Calculated properties

CH$_{3}$C(CH$_{2}$)CH$_{2}$ adsorbed on the Al-terminated θ-CuAl$_{2}$(001) surface
functional: rev-vdW-DF2
d$_{min}$(C–Al), adsorbate C to surface Al: 2.00 Å
longest C–C bond in the adsorbed species: 1.54 Å

CN on Al-terminated RuAl(100)
functional: rev-vdW-DF2
d$_{min}$(C–Al), adsorbate C to surface Al: 1.98 Å
d_C–N of the adsorbed species: 1.17 Å